Simulation summary

PmPd₄Ag [F4̄3m, #216]; a learned potential, Reuss's bound at 300 K, on a structure that the potential relaxed and DFT didn't; Reuss bulk modulus at 300 K by a learned potential 135.1 GPa
Ca₂Cu₃O₅ [Cmmm, #65]; a learned potential, Reuss's bound at 300 K, on a structure that the potential relaxed and DFT didn't; Reuss bulk modulus at 300 K by a learned potential 108.1 GPa